| compound | space group | system | functional | remark | result |
|---|---|---|---|---|---|
| CaSe3 | Pc | - | r²SCANh+SOC | - | volume 26 A^3/atom |
| Al6As5Sb | P3m1 | +1.5% biaxial strain in the (0001) plane | HSE | - | calculated E_g^dir 1.468 eV |
| BiGaF6 | R-3 | - | HSE | - | calculated E_gap 6.2 eV |
| VCrB | Ima2 | - | GGA-PBEsol | doubtful: the cell and its end members may not have kept one structure | energy of mixing ΔE_mix (reference states: Cr2B and V2B, both in space group I4/mcm) -13.13 meV/atom |